baddeleyite-type hafnium(IV) oxide, Ca-N pair (Ca_Hf–N_O) by HSE06 (remark: the host may rearrange around Ca_Hf–N_O(+5); Ca_Hf–N_O(+5) may not be converged; the host may rearrange around Ca_Hf(0); N_O(+5) may not be converged) -> binding energy (positive if they attract) (Ca_Hf(0) + N_O(+5) → Ca_Hf–N_O(+5)) 1.51 eV